First-principles data

r2SCAN+rVV10 predicts that (benzene)(1,3-cyclohexadiene)ruthenium adsorbed on a full inhibitor layer of (dimethylamino)trimethylsilane (bound by SiMe3(NMe2) → SiC5H14N* + ½ H2; 1.9 per nm²), less one molecule per cell, on bare Ru(0001) (1.57 nm² cell) (remark: not checked against measurements) has an adsorption energy for molecular (undissociated) adsorption, negative if favourable of -1.98 eV.

optB88-vdW//r2SCAN+rVV10 predicts that tricarbonyl(trimethylenemethane)ruthenium adsorbed on a full inhibitor layer of aniline (bound by aniline → C6H6N* + ½ H2; 2.0 per nm²), less one molecule per cell, on bare (110) face of tungsten (1.48 nm² surface unit cell) (remark: not checked against measurements; the adsorbed molecule has taken so much charge that it has all but reacted) has an adsorption energy for molecular (undissociated) adsorption, negative if favourable of -5.19 eV.

rev-vdW-DF2//r2SCAN+rVV10 gives trimethylaluminium adsorbed on a full inhibitor layer of butanethiol (bound by BuSH → C4H9S* + ½ H2; 6.1 per nm²), less one molecule per cell, on bare Cu(111) (1.48 nm² cell) (remark: not checked against measurements) an adsorption energy for molecular (undissociated) adsorption, negative if favourable of -0.31 eV.

rev-vdW-DF2//r2SCAN+rVV10 predicts that MoCl5 adsorbed on a full inhibitor layer of benzenethiol (bound by PhSH → C6H5S* + ½ H2; 2.8 per nm²), less one molecule per cell, on bare TiN(100) slab (1.78 nm² surface unit cell) (remark: not checked against measurements; the inhibitors move aside, over an unknown barrier) has an adsorption energy for molecular (undissociated) adsorption, negative if favourable of -4.80 eV.

HSE06-D3(BJ)//r2SCAN+rVV10 gives (dimethylamino)trimethylsilane adsorbed on dried amorphous SiO₂ with 1.4 × 10¹⁴ free OH/cm² and strained, exposed surface Si (1.45 nm² surface unit cell) (remark: not checked against measurements; one patch of a glass that a learned potential made; the slab has a lower form) an adsorption energy for molecular (undissociated) adsorption, negative if favourable of -1.86 eV.

rev-vdW-DF2//r2SCAN+rVV10 gives HfCl4 adsorbed on OH-terminated wurtzite ZnO(0001) with a bridging hydroxyl density of 5.6 nm⁻² (1.08 nm² surface unit cell) (remark: not checked against measurements; includes a rearrangement of the surface; the polar slab has an unscreened field) an adsorption energy for molecular (undissociated) adsorption, negative if favourable of -3.35 eV.

optB88-vdW//r2SCAN+rVV10 predicts that (cyclopentadienyl)trimethoxohafnium adsorbed on β-phase Si₃N₄(0001) covered by 6.0 OH and 6.0 NH per nm² (1.50 nm² surface unit cell) (remark: not checked against measurements; the slab has a lower form) has an adsorption energy for molecular (undissociated) adsorption, negative if favourable of -1.33 eV.

rev-vdW-DF2//r2SCAN+rVV10 gives MoCl5 adsorbed on a full inhibitor layer of ethanethiol (bound by EtSH → C2H5S* + ½ H2; 5.9 per nm²) on bare (110) face of molybdenum (1.54 nm² surface unit cell) (remark: not checked against measurements; the adsorbed precursor is ionized, so this holds only at about one per cell) an adsorption energy for molecular (undissociated) adsorption, negative if favourable of -2.09 eV.

ωB97M-V//r2SCAN+rVV10 gives H2 adsorbed on amorphous Al₂O₃ with 7.2 OH per nm², carrying the product of O-H* + MoOCl₄ → O-MoOCl₃* + HCl (1.11 nm² surface unit cell) (remark: not checked against measurements; one patch of a glass that a learned potential made; the slab has a lower form) an adsorption energy for molecular (undissociated) adsorption, negative if favourable of -0.15 eV.

optB88-vdW//r2SCAN+rVV10 gives tetrakis(ethylmethylamido)hafnium adsorbed on a full inhibitor layer of trimethoxy(propyl)silane (bound by Si(nPr)(OMe)3 + H* → SiC5H13O2* + CH4O; 2.5 per nm²), less one molecule per cell, on a-HfO₂ with an OH site density of 6.7 sites/nm² (1.19 nm² surface unit cell) (remark: not checked against measurements; crowded by its periodic images; one patch of a glass that a learned potential made) an adsorption energy for molecular (undissociated) adsorption, negative if favourable of -1.33 eV.

optB88-vdW//r2SCAN+rVV10 predicts that MoO2Cl2 adsorbed on a full inhibitor layer of butanethiol (bound by BuSH + OH* → C4H9S* + H2O; 4.1 per nm²) on native oxide of tungsten, modeled as amorphous WO₃ with 4.1 OH per nm² (1.46 nm² surface unit cell) (remark: not checked against measurements; one patch of a glass that a learned potential made) has an adsorption energy for molecular (undissociated) adsorption, negative if favourable of -0.86 eV.

rev-vdW-DF2//r2SCAN+rVV10 gives dichlorobis(cyclopentadienyl)hafnium adsorbed on a-TiO₂ with an OH site density of 4.1 sites/nm² (1.46 nm² surface unit cell) (remark: not checked against measurements; one patch of a glass that a learned potential made) an adsorption energy for molecular (undissociated) adsorption, negative if favourable of -1.18 eV.

optB88-vdW//r2SCAN+rVV10 gives MoCl5 adsorbed on Cu₂O(100) with 5.6×10¹⁴ cm⁻² bridging OH (copper native oxide model) (1.43 nm² surface unit cell) (remark: not checked against measurements; an electron probably moves on adsorption; includes a rearrangement of the surface) an adsorption energy for molecular (undissociated) adsorption, negative if favourable of -2.10 eV.

HSE06-D3(BJ)//r2SCAN+rVV10 gives MoCl5 adsorbed on a full inhibitor layer of acetylacetone (enol) (bound by Hacac + OH* → C5H7O2* + H2O; 3.0 per nm²), less one molecule per cell, on hydroxylated monoclinic ZrO₂(1̄11) facet bearing 4.5 bridging OH groups per square nanometer (1.33 nm² surface unit cell) (remark: not checked against measurements; the reference layer relaxed to a lower form) an adsorption energy for molecular (undissociated) adsorption, negative if favourable of -0.85 eV.

r2SCAN+rVV10 gives methoxo(methyl)bis(methylcyclopentadienyl)hafnium adsorbed on amorphous MoO3 with 4.1 OH per nm² (a model of molybdenum's native oxide) (1.46 nm² cell) (remark: not checked against measurements; a lower, reacted state exists; an electron probably moves on adsorption; one patch of a glass that a learned potential made) an adsorption energy for molecular (undissociated) adsorption, negative if favourable of -1.09 eV.

HSE06-D3(BJ)//r2SCAN+rVV10 gives H2 adsorbed on a full inhibitor layer of bis(dimethylamino)dimethylsilane (bound by SiMe2(NMe2)2 + H* → SiC4H12N* + C2H7N; 3.1 per nm²) on a-Ta₂O₅ with an OH site density of 4.7 sites/nm² (1.27 nm² surface unit cell) (remark: r2SCAN+rVV10 missed its lab check on layers' densities and losses; one patch of a glass that a learned potential made; the slab has a lower form) an adsorption energy for molecular (undissociated) adsorption, negative if favourable of -0.04 eV.